Computed values

## orthorhombic TaTi$_{2}$C in Cmmm
TASK results
average DOS within approximately ±0.2 eV of the Fermi level: 0.636 states/eV per atom
average Fermi velocity: 2.938 10⁵ m/s

## FeCoNi2 in I4/mmm, +2.4% biaxial strain in the (001) plane, other dimensions held
AM05 results
average DOS within approximately ±0.2 eV of the Fermi level: 0.822 states/eV per atom
average Fermi velocity: 2.938 10⁵ m/s
spin polarization near the Fermi level: -62.01 %
largest atomic spin magnetic moment: 2.761 μB